DFT results

| Compound | Symmetry | System | Method | Remark | Resonant phonon-scattering frequency [THz] |
|---|---|---|---|---|---|
| 4H-SiC | P63mc | Mo on Si's site, 4H polytype, quasi-cubic (k) Si site, neutral, 2 unpaired electrons | HSE06 (partly with r²SCAN force constants) + T-matrix | not checked against measurements; leaves out scattering by the defect's spin or reorientation; from a small supercell, whose images affect the defect strongly | 3.6 |